{"compound": "CaLaCrTiO6", "space_group": "Pc", "system": "(010) surface", "method": "PET-MAD", "adsorption energy of whole CH4 by a learned potential, which relaxed the structures [eV]": -0.37}
{"compound": "ThMnAl", "space_group": "Imma", "system": "(121)-oriented surface", "method": "PET-MAD", "adsorption energy of whole CH4 by a learned potential, which relaxed the structures [eV]": -0.32}